Simulation summary

Crystal; Case; Functional; Remark; Result
glassy Hf2Si2O5N2; reaction Si-N + H2O → Si-OH + H-N of one molecule with one Si-N bond, at one 1.7 Å bond picked as typical, with the attacked Si bonded to 2 O and 2 N, and the leaving N to 3 Si at angles of 122° and 123° to the bond; r2SCAN on r2SCAN+rVV10 geometries; "the same calculation in r2SCAN+rVV10 missed its lab check on reaction energies; a learned potential made the glass; other bonds change too; the search is unsure in glasses with a metal; the attacked bond doesn't fully break"; overall reaction energy from the free gas molecule and guest-free glass to the product (negative if downhill) 0.54 eV
the reaction AlHCl* → AlCl* + H* on Al-terminated θ-CuAl2(001); -; optB88-vdW//rev-vdW-DF2; this method puts whole depositions too far uphill; ΔE_rxn (species adsorbed separately) 0.38 eV
CCH2OH* → CCHOH* + H* on Ir(111); -; rev-vdW-DF2; not checked against measurements; ΔE_rxn (species adsorbed separately) -0.25 eV
decomposition of adsorbed SiClN(C(CH3)(NCH3))(CH3) to adsorbed SiN(C(CH3)(NCH3))(CH3) and adsorbed Cl over the Ni/Si-terminated (111) surface of NiSi; -; optB88-vdW//rev-vdW-DF2; not checked against measurements; ΔE_rxn (species adsorbed separately) -0.77 eV